First-principles data

formula, symmetry, case, method, remark, mean spacing of the layers [Å]
Mo1 Se2, P21/m, -, rev-vdW-DF2, -, 6.429
Bi1 Sb1 Se2 Te1, C2/m, -, PBE+D3(BJ), -, 9.606
Br1 I1 Nb1 O1, C2, -, PBE+D3(BJ), -, 6.915
Cl6 Mg2 Zn1, C2/m, -, PBE+D3(BJ), -, 5.824
monoclinic InSe, C2/m, "sheet, 3 layers", r2SCAN+D3(BJ), doubtful, 4.724
Hf1 S2 Se2 Ti1, P2/m, -, r2SCAN+D3(BJ), -, 5.986
Bi1 Sb1 Se1 Te2, C2/m, -, PBE+D3(BJ), -, 9.837
Pt2 S1 Se3, Pm, -, r2SCAN+D3(BJ), -, 5.223